compound  symmetry  method  magnetic moment [μB/atom]
RhMn  Pm-3m, #221  PBEsol  2.02